Calculated properties

According to LDA, RhCo₂ (100) (space group P4/nmm) (t_film = 10.3 Å) has an electronic density of states near the Fermi level (within about 0.2 eV) of 1.460 states/eV per atom, a spin polarization around the Fermi energy of -26.99 % and a maximum local spin moment of 1.837 μ_B. According to TM, Ru₃Ga₂Al (010) (space group Cmmm) (t_film = 12.7 Å) has an electronic density of states near the Fermi level (within about 0.2 eV) of 0.996 states/eV per atom. According to HSE06, Zr₄SnC₂Se (11-20) (space group P-6m2) (t_film = 8.5 Å) has an electronic density of states near the Fermi level (within about 0.2 eV) of 0.377 states/eV per atom. At the PBEsol level, a (100) film of Ta₃V₂C₅ (thickness ≈ 9 Å, indexed as {211} in the underlying cubic cell, Hf substituted for the outermost Ta) shows an electronic density of states near the Fermi level (within about 0.2 eV) of 0.509 states/eV per atom.